DFT-HSE06 run on In3Ag2RhLa3 in P31m finished: near-Fermi-level density of states (DOS, window half-width ≈ 0.4 eV) = 0.737 states/eV per atom
DFT-HSE06 run on GaCr4W in F-43m, substitutional molybdenum impurity at the chromium site, 1 in every 16 substituted finished: near-Fermi-level density of states (DOS, window half-width ≈ 0.4 eV) = 0.394 states/eV per atom
HSE03 run on B2 VRu in Pm-3m, Pb substituting for V, 1 in 16 finished: near-Fermi-level density of states (DOS, window half-width ≈ 0.4 eV) = 1.011 states/eV per atom
revTPSS run on Nb3Se in Pm-3n finished: near-Fermi-level density of states (DOS, window half-width ≈ 0.4 eV) = 0.558 states/eV per atom
r2SCAN+D3(BJ) run on B20 PtAl in P213, V substituting for Al, 1 in 32 finished: near-Fermi-level density of states (DOS, window half-width ≈ 0.4 eV) = 0.176 states/eV per atom
HSEsol run on InPt6W in P4/mmm finished: near-Fermi-level density of states (DOS, window half-width ≈ 0.4 eV) = 0.483 states/eV per atom
DFT-HSE06 run on D022 NbAl3 in I4/mmm, W substituting for Al (site 2 of 2), 1 in 27 finished: near-Fermi-level density of states (DOS, window half-width ≈ 0.4 eV) = 0.254 states/eV per atom
DFT-HSE06 run on Zn7PdCa2 in P-4m2, neutral boron at an interstitial site, 30-atom simulation cell finished: near-Fermi-level density of states (DOS, window half-width ≈ 0.4 eV) = 0.345 states/eV per atom
DFT-PBEsol run on TaHfC2 in R-3m, substitutional zirconium impurity at the tantalum site, 1 in every 7 substituted finished: near-Fermi-level density of states (DOS, window half-width ≈ 0.4 eV) = 0.259 states/eV per atom
DFT-r2SCAN run on Mo3VN4 in P-6m2 finished: near-Fermi-level density of states (DOS, window half-width ≈ 0.4 eV) = 0.517 states/eV per atom, enthalpy of mixing ΔH_mix from the P-6m2 end members MoN and VN = -11.09 meV atom⁻¹
v2-sregTM run on layered perovskite MoSr2O4 finished: near-Fermi-level density of states (DOS, window half-width ≈ 0.4 eV) = 0.369 states/eV per atom
LAK run on Mo5V3 in P4/mmm finished: near-Fermi-level density of states (DOS, window half-width ≈ 0.4 eV) = 0.602 states/eV per atom
r2SCAN+SOC run on PtAu20Cu14 in R3 finished: near-Fermi-level density of states (DOS, window half-width ≈ 0.4 eV) = 0.305 states/eV per atom
vdW-DF3-opt1 run on TaVC2 in P4mm, neutral antisite vanadium on the tantalum sublattice (site 2 of 3), 48-atom simulation cell finished: near-Fermi-level density of states (DOS, window half-width ≈ 0.4 eV) = 0.466 states/eV per atom
SCAN run on Cr3V2 in I4/mmm finished: near-Fermi-level density of states (DOS, window half-width ≈ 0.4 eV) = 0.740 states/eV per atom
DFT-HSE06 run on NiHfSi2 in P4/nmm, substitutional iron impurity at the nickel site, 1 in every 8 substituted finished: near-Fermi-level density of states (DOS, window half-width ≈ 0.4 eV) = 0.388 states/eV per atom
DFT-HSE06 run on TaMo4Si3 in C2/c, neutral Si vacancy (next to 8 Mo and 2 Ta), 32-atom cell finished: near-Fermi-level density of states (DOS, window half-width ≈ 0.4 eV) = 0.470 states/eV per atom
HISS run on CaZn4Al2 in I4/mmm, Ga substituting for Al, 1 in 8 finished: near-Fermi-level density of states (DOS, window half-width ≈ 0.4 eV) = 0.333 states/eV per atom
r2SCAN+rVV10 run on AlPd2Ba in R-3m, neutral palladium vacancy, 52-atom simulation cell finished: near-Fermi-level density of states (DOS, window half-width ≈ 0.4 eV) = 0.454 states/eV per atom
DFT (LDA) run on In2CuPd5 in Pbam finished: near-Fermi-level density of states (DOS, window half-width ≈ 0.4 eV) = 0.406 states/eV per atom
DFT-PBEsol run on Co2NiAgAl4 in Cmmm, neutral Ag-on-Al antisite, 32-atom cell finished: near-Fermi-level density of states (DOS, window half-width ≈ 0.4 eV) = 0.471 states/eV per atom
SOGGA11 run on CrW5N6 in P3m1, neutral antisite tungsten on the chromium sublattice, 48-atom simulation cell finished: near-Fermi-level density of states (DOS, window half-width ≈ 0.4 eV) = 0.656 states/eV per atom, spin polarization near the Fermi level = -0.56 %, net μ_spin per cell = 4.843 μ_B, largest on-site spin moment = 1.526 μ_B
DFT-r2SCAN run on FeTa2B2 in P4/mbm, substitutional phosphorus impurity at the boron site, 1 in every 12 substituted finished: near-Fermi-level density of states (DOS, window half-width ≈ 0.4 eV) = 0.302 states/eV per atom, spin polarization near the Fermi level = 9.21 %, largest on-site spin moment = 2.135 μ_B
MS0 run on Al5Pt2Nb in Fmmm finished: near-Fermi-level density of states (DOS, window half-width ≈ 0.4 eV) = 0.392 states/eV per atom